| formula | case | functional | remark | log10 of the permeability in mol/(m s Pa) (dilute gas, 25 °C, median over 5 cells) | log10 of the permeability in mol/(m s Pa) (dilute gas, 200 °C, median over 5 cells) | log10 of the permeability in mol/(m s Pa) (dilute gas, 400 °C, median over 5 cells) |
|---|---|---|---|---|---|---|
| organosilicate glass (SiCOH) with one methyl group to each Si (modelled as Si22C22O33H66) | one H2 molecule | transition-state theory on rev-vdW-DF2 on r²SCAN+rVV10 geometries | not checked against measurements; the glass is a bond-switching model; uncertain by an order of magnitude or more; a real film may be far more permeable | -15.8 | -14.6 | -13.9 |